Simulation summary

With transition-state theory with Eckart tunneling on ωB97M-V//ωB97X-D3(BJ), we obtain for the gas-phase abstraction Ru(EtCp)(dmpd) + CH3 → Ru(cyclo[C(CHCH3)CHCHCHCH])(dmpd) + CH4 (dmpd: 2,4-dimethylpentadienyl) (remark: not checked against measurements) a log10(k_∞/cm³ molecule⁻¹ s⁻¹) at 100 °C of -18.3, a log10(k_∞/cm³ molecule⁻¹ s⁻¹) at 200 °C of -17.4, a log10(k_∞/cm³ molecule⁻¹ s⁻¹) at 300 °C of -16.7 and a log10(k_∞/cm³ molecule⁻¹ s⁻¹) at 400 °C of -16.2.
With transition-state theory with Eckart tunneling on CCSD(T)//ωB97X-D3(BJ), we obtain for the gas-phase ligand exchange MoO2F2 + SiH3N(CH3)2 → MoO2(N(CH3)2)F + SiH3F (remark: not checked against measurements; overstated, as the saddle lies below the reactants; its basis overbinds saddles with such heavy atoms, so the barrier is probably too low) a log10(k_∞/cm³ molecule⁻¹ s⁻¹) at 100 °C of -10.7, a log10(k_∞/cm³ molecule⁻¹ s⁻¹) at 200 °C of -11.8, a log10(k_∞/cm³ molecule⁻¹ s⁻¹) at 300 °C of -12.5 and a log10(k_∞/cm³ molecule⁻¹ s⁻¹) at 400 °C of -13.0.
Calculations on the gas-phase reaction WF6 + Si(OH)(NH2)3 → W(OSi(NH2)3)F5 + HF (second reactant: a molecular model of a silanol on nitride; surface modeled: silicon nitride) with transition-state theory with Eckart tunneling on PBE0-D3(BJ)//ωB97X-D3(BJ) (remark: not checked against measurements) yield a log10(k_∞/cm³ molecule⁻¹ s⁻¹) at 100 °C of -21.1, a log10(k_∞/cm³ molecule⁻¹ s⁻¹) at 200 °C of -19.9, a log10(k_∞/cm³ molecule⁻¹ s⁻¹) at 300 °C of -19.1 and a log10(k_∞/cm³ molecule⁻¹ s⁻¹) at 400 °C of -18.5.
With transition-state theory with Eckart tunneling on r²SCAN-D4//ωB97X-D3(BJ), we obtain for gas-phase silyl group transfer between Rh(CH2CHCH2)(CO)2 and Si2H6 producing Rh(SiH3)(CO)2 and SiH3CH2CHCH2 (remark: not checked against measurements) a log10(k_∞/cm³ molecule⁻¹ s⁻¹) at 100 °C of -19.2, a log10(k_∞/cm³ molecule⁻¹ s⁻¹) at 200 °C of -18.3, a log10(k_∞/cm³ molecule⁻¹ s⁻¹) at 300 °C of -17.7 and a log10(k_∞/cm³ molecule⁻¹ s⁻¹) at 400 °C of -17.3.
Calculations on TaF5 + BCl3 → TaClF4 + BCl2F (gas-phase ligand exchange) with transition-state theory with Eckart tunneling on r²SCAN-D4//ωB97X-D3(BJ) (remark: not checked against measurements; overstated, as the saddle lies below the reactants) yield a log10(k_∞/cm³ molecule⁻¹ s⁻¹) at 100 °C of -11.2, a log10(k_∞/cm³ molecule⁻¹ s⁻¹) at 200 °C of -11.9, a log10(k_∞/cm³ molecule⁻¹ s⁻¹) at 300 °C of -12.4 and a log10(k_∞/cm³ molecule⁻¹ s⁻¹) at 400 °C of -12.7.
Calculations on the gas-phase reaction SiCl3(CH2CH2CH3) + HOSiH2OSiH2OH → SiCl2(CH2CH2CH3)(OSiH2OSiH2OH) + HCl (path: proton relay through the neighboring OH; second reactant: a molecular model of a pair of neighbouring silanols; surface modeled: silica) with transition-state theory with Eckart tunneling on PBE0-D3(BJ)//ωB97X-D3(BJ) (remark: not checked against measurements; the direct proton transfer may be lower; part of the path wasn't followed, so the barrier may be higher) yield a log10(k_∞/cm³ molecule⁻¹ s⁻¹) at 100 °C of -25.1, a log10(k_∞/cm³ molecule⁻¹ s⁻¹) at 200 °C of -23.5, a log10(k_∞/cm³ molecule⁻¹ s⁻¹) at 300 °C of -22.4 and a log10(k_∞/cm³ molecule⁻¹ s⁻¹) at 400 °C of -21.7.
Calculations on the gas-phase reaction between SiH(CH3)3 and atomic O yielding SiH(CH2)(CH3)2 and OH by abstraction with transition-state theory with Eckart tunneling on PW6B95-D3(BJ)//ωB97X-D3(BJ) yield a log10(k_∞/cm³ molecule⁻¹ s⁻¹) at 100 °C of -12.7, a log10(k_∞/cm³ molecule⁻¹ s⁻¹) at 200 °C of -12.5, a log10(k_∞/cm³ molecule⁻¹ s⁻¹) at 300 °C of -12.3 and a log10(k_∞/cm³ molecule⁻¹ s⁻¹) at 400 °C of -12.2.
Calculations on the gas-phase reaction HN(CH3)2 + SiH(NH2)3 → H2 + Si(NH2)3(N(CH3)2) (second reactant: a molecular model of a hydride on nitride; surface modeled: silicon nitride) with transition-state theory with Eckart tunneling on PW6B95-D3(BJ)//ωB97X-D3(BJ) (remark: not checked against measurements) yield a log10(k_∞/cm³ molecule⁻¹ s⁻¹) at 100 °C of -30.9, a log10(k_∞/cm³ molecule⁻¹ s⁻¹) at 200 °C of -27.8, a log10(k_∞/cm³ molecule⁻¹ s⁻¹) at 300 °C of -25.6 and a log10(k_∞/cm³ molecule⁻¹ s⁻¹) at 400 °C of -24.1.
Calculations on the gas-phase reaction CH3CH2OH + Si(NH2)4 → NH3 + Si(NH2)3(OCH2CH3) (second reactant: a molecular model of an amino group; surface modeled: silicon nitride) with transition-state theory with Eckart tunneling on PW6B95-D3(BJ)//ωB97X-D3(BJ) (remark: not checked against measurements) yield a log10(k_∞/cm³ molecule⁻¹ s⁻¹) at 100 °C of -23.8, a log10(k_∞/cm³ molecule⁻¹ s⁻¹) at 200 °C of -22.0, a log10(k_∞/cm³ molecule⁻¹ s⁻¹) at 300 °C of -20.7 and a log10(k_∞/cm³ molecule⁻¹ s⁻¹) at 400 °C of -19.8.
Calculations on the gas-phase reaction MoCl5 + cyclo[OSiH2OSiH2OSiH2] → Mo(OSiH2OSiH2OSiH2Cl)Cl4 (second reactant: a molecular model of a siloxane ring of three Si; surface modeled: silica) with transition-state theory with Eckart tunneling on ωB97M-V//ωB97X-D3(BJ) (remark: not checked against measurements) yield a log10(k_∞/cm³ molecule⁻¹ s⁻¹) at 100 °C of -22.7, a log10(k_∞/cm³ molecule⁻¹ s⁻¹) at 200 °C of -21.2, a log10(k_∞/cm³ molecule⁻¹ s⁻¹) at 300 °C of -20.1 and a log10(k_∞/cm³ molecule⁻¹ s⁻¹) at 400 °C of -19.4.
With transition-state theory with Eckart tunneling on CCSD(T)//ωB97X-D3(BJ), we obtain for the protonolysis reaction MoO2Br2(g) + H2O2(g) → MoO2(OOH)Br(g) + HBr(g) (remark: the same calculation in ωB97M-V missed its lab check on rates; its basis overbinds saddles with such heavy atoms, so the barrier is probably too low) a log10(k_∞/cm³ molecule⁻¹ s⁻¹) at 100 °C of -20.7, a log10(k_∞/cm³ molecule⁻¹ s⁻¹) at 200 °C of -19.4, a log10(k_∞/cm³ molecule⁻¹ s⁻¹) at 300 °C of -18.6 and a log10(k_∞/cm³ molecule⁻¹ s⁻¹) at 400 °C of -18.0.
With transition-state theory with Eckart tunneling on PW6B95-D3(BJ)//ωB97X-D3(BJ), we obtain for the protonolysis reaction Ga(CH3)3(g) + HCl(g) → Ga(CH3)2Cl(g) + CH4(g) (remark: the same calculation in ωB97M-V missed its lab check on rates) a log10(k_∞/cm³ molecule⁻¹ s⁻¹) at 100 °C of -15.4, a log10(k_∞/cm³ molecule⁻¹ s⁻¹) at 200 °C of -14.8, a log10(k_∞/cm³ molecule⁻¹ s⁻¹) at 300 °C of -14.5 and a log10(k_∞/cm³ molecule⁻¹ s⁻¹) at 400 °C of -14.2.
Calculations on the gas-phase reaction Hf(CH3O)3Cp + cyclo[NHSiH2NHSiH2] → Hf(cyclo[NSiH2NHSiH2])(CH3O)2Cp + CH3OH (second reactant: a molecular model of a silazane ring of two Si; surface modeled: silicon nitride) with transition-state theory with Eckart tunneling on PBE0-D3(BJ)//ωB97X-D3(BJ) (remark: not checked against measurements; a structure keeps a stray imaginary mode) yield a log10(k_∞/cm³ molecule⁻¹ s⁻¹) at 100 °C of -21.4, a log10(k_∞/cm³ molecule⁻¹ s⁻¹) at 200 °C of -20.3, a log10(k_∞/cm³ molecule⁻¹ s⁻¹) at 300 °C of -19.6 and a log10(k_∞/cm³ molecule⁻¹ s⁻¹) at 400 °C of -19.0.
Calculations on the gas-phase reaction WCl5 + SiF(OSiH3)3 → WCl4F + SiCl(OSiH3)3 (second reactant: a molecular model of a fluoride; surface modeled: silica) with transition-state theory with Eckart tunneling on ωB97M-V//ωB97X-D3(BJ) (remark: not checked against measurements; strong spin-orbit coupling is left out) yield a log10(k_∞/cm³ molecule⁻¹ s⁻¹) at 100 °C of -25.8, a log10(k_∞/cm³ molecule⁻¹ s⁻¹) at 200 °C of -23.7, a log10(k_∞/cm³ molecule⁻¹ s⁻¹) at 300 °C of -22.4 and a log10(k_∞/cm³ molecule⁻¹ s⁻¹) at 400 °C of -21.4.
Calculations on the gas-phase protolysis CoCp(CO)2 + HCOOH → Co(HCOO)(CO)2 + CpH with transition-state theory with Eckart tunneling on PBE0-D3(BJ)//ωB97X-D3(BJ) (remark: the same calculation in ωB97M-V missed its lab check on rates; needs a change of spin, so may be far slower) yield a base-10 logarithm of the bimolecular rate constant in cm³ molecule⁻¹ s⁻¹ for the triplet path at 100 °C in the high-pressure limit of -21.6, a base-10 logarithm of the bimolecular rate constant in cm³ molecule⁻¹ s⁻¹ for the triplet path at 200 °C in the high-pressure limit of -19.9, a base-10 logarithm of the bimolecular rate constant in cm³ molecule⁻¹ s⁻¹ for the triplet path at 300 °C in the high-pressure limit of -18.7 and a base-10 logarithm of the bimolecular rate constant in cm³ molecule⁻¹ s⁻¹ for the triplet path at 400 °C in the high-pressure limit of -17.9.
Calculations on the gas-phase oxidative addition PtCl2(CO) + Si2H6 → Pt(SiH3)2Cl2(CO) with transition-state theory with Eckart tunneling on PBE0-D3(BJ)//ωB97X-D3(BJ) (remark: the same calculation in ωB97M-V missed its lab check on rates; in ωB97M-V at 300 °C it's limited by collisions, so only an upper bound; overstated, as the saddle lies below the reactants; may be far slower at low pressure) yield a log10(k_∞/cm³ molecule⁻¹ s⁻¹) at 100 °C of -9.5, a log10(k_∞/cm³ molecule⁻¹ s⁻¹) at 200 °C of -9.5, a log10(k_∞/cm³ molecule⁻¹ s⁻¹) at 300 °C of -9.4 and a log10(k_∞/cm³ molecule⁻¹ s⁻¹) at 400 °C of -9.5.
Calculations on the gas-phase ligand exchange TiI4 + SiH2Cl2 → TiClI3 + SiH2ClI with transition-state theory with Eckart tunneling on PBE0-D3(BJ)//ωB97X-D3(BJ) (remark: not checked against measurements) yield a log10(k_∞/cm³ molecule⁻¹ s⁻¹) at 100 °C of -27.5, a log10(k_∞/cm³ molecule⁻¹ s⁻¹) at 200 °C of -24.7, a log10(k_∞/cm³ molecule⁻¹ s⁻¹) at 300 °C of -22.9 and a log10(k_∞/cm³ molecule⁻¹ s⁻¹) at 400 °C of -21.6.
Calculations on the gas-phase oxidative addition MoCp(CO)(NO) + H2 → MoH2Cp(CO)(NO) with transition-state theory with Eckart tunneling on ωB97M-V//ωB97X-D3(BJ) (ωB97X-V for some structures) (remark: this method missed its lab check on rates; needs a change of spin, so may be far slower; may be far slower at low pressure; the pair may be trapped as a complex; a path in another spin may be far faster) yield a log10 of the rate constant in cm³ molecule⁻¹ s⁻¹ (100 °C, quintet path, high-pressure limit) of -33.7, a log10 of the rate constant in cm³ molecule⁻¹ s⁻¹ (200 °C, quintet path, high-pressure limit) of -28.8, a log10 of the rate constant in cm³ molecule⁻¹ s⁻¹ (300 °C, quintet path, high-pressure limit) of -25.6 and a log10 of the rate constant in cm³ molecule⁻¹ s⁻¹ (400 °C, quintet path, high-pressure limit) of -23.3.
With transition-state theory with Eckart tunneling on PW6B95-D3(BJ)//ωB97X-D3(BJ), we obtain for the protonolysis reaction Pt(CH2CHCH2)2(g) + CH3OH(g) → Pt(CH2CHCH2)(CH3O)(g) + CH3CHCH2(g) (remark: the same calculation in ωB97M-V missed its lab check on rates) a log10(k_∞/cm³ molecule⁻¹ s⁻¹) at 100 °C of -23.6, a log10(k_∞/cm³ molecule⁻¹ s⁻¹) at 200 °C of -21.6, a log10(k_∞/cm³ molecule⁻¹ s⁻¹) at 300 °C of -20.3 and a log10(k_∞/cm³ molecule⁻¹ s⁻¹) at 400 °C of -19.3.
Calculations on the gas-phase reaction Al(CH3CH(CH3)O)(CH3)2 + SiH3NHSiH3 → Al(CH3CH(CH3)O)(N(SiH3)2)(CH3) + CH4 (second reactant: a molecular model of an imide bridge; surface modeled: silicon nitride) with transition-state theory with Eckart tunneling on r²SCAN-D4//ωB97X-D3(BJ) (remark: not checked against measurements) yield a log10(k_∞/cm³ molecule⁻¹ s⁻¹) at 100 °C of -17.4, a log10(k_∞/cm³ molecule⁻¹ s⁻¹) at 200 °C of -17.2, a log10(k_∞/cm³ molecule⁻¹ s⁻¹) at 300 °C of -17.1 and a log10(k_∞/cm³ molecule⁻¹ s⁻¹) at 400 °C of -16.9.
Calculations on MoOCl4 + AlI3 → MoOCl3I + AlClI2 (gas-phase ligand exchange) with transition-state theory with Eckart tunneling on PW6B95-D3(BJ)//ωB97X-D3(BJ) (remark: not checked against measurements; part of the path wasn't followed, so the barrier may be higher; overstated, as the saddle lies below the reactants) yield a log10(k_∞/cm³ molecule⁻¹ s⁻¹) at 100 °C of -9.8, a log10(k_∞/cm³ molecule⁻¹ s⁻¹) at 200 °C of -10.5, a log10(k_∞/cm³ molecule⁻¹ s⁻¹) at 300 °C of -11.3 and a log10(k_∞/cm³ molecule⁻¹ s⁻¹) at 400 °C of -11.9.
Calculations on the gas-phase reaction CH3C(O)OH + Si(OH)3(Si(OH)3) → SiH(OH)3 + Si(OH)3(OC(O)(CH3)) (second reactant: a molecular model of an oxygen vacancy, which is an Si-Si bond; surface modeled: silica) with transition-state theory with Eckart tunneling on PBE0-D3(BJ)//ωB97X-D3(BJ) (remark: not checked against measurements) yield a log10(k_∞/cm³ molecule⁻¹ s⁻¹) at 100 °C of -30.9, a log10(k_∞/cm³ molecule⁻¹ s⁻¹) at 200 °C of -27.9, a log10(k_∞/cm³ molecule⁻¹ s⁻¹) at 300 °C of -25.9 and a log10(k_∞/cm³ molecule⁻¹ s⁻¹) at 400 °C of -24.4.
With transition-state theory with Eckart tunneling on PW6B95-D3(BJ)//ωB97X-D3(BJ), we obtain for gas-phase silyl group transfer between Ti(CH3)Cl3 and Si2H6 producing Ti(SiH3)(CH3)Cl2 and SiH3Cl (remark: not checked against measurements) a log10(k_∞/cm³ molecule⁻¹ s⁻¹) at 100 °C of -37.2, a log10(k_∞/cm³ molecule⁻¹ s⁻¹) at 200 °C of -32.5, a log10(k_∞/cm³ molecule⁻¹ s⁻¹) at 300 °C of -29.4 and a log10(k_∞/cm³ molecule⁻¹ s⁻¹) at 400 °C of -27.3.
With transition-state theory with Eckart tunneling on r²SCAN-D4//ωB97X-D3(BJ), we obtain for the gas-phase ligand exchange Cu(hfac)(vtms) + AlH3 → CuH(vtms) + AlH2(hfac) (hfac: hexafluoroacetylacetonate, vtms: vinyltrimethylsilane, SiC5H12) (remark: not checked against measurements; in ωB97M-V at 300 °C it's limited by collisions, so only an upper bound; overstated, as the saddle lies below the reactants) a log10(k_∞/cm³ molecule⁻¹ s⁻¹) at 100 °C of -9.4, a log10(k_∞/cm³ molecule⁻¹ s⁻¹) at 200 °C of -9.3, a log10(k_∞/cm³ molecule⁻¹ s⁻¹) at 300 °C of -9.3 and a log10(k_∞/cm³ molecule⁻¹ s⁻¹) at 400 °C of -9.2.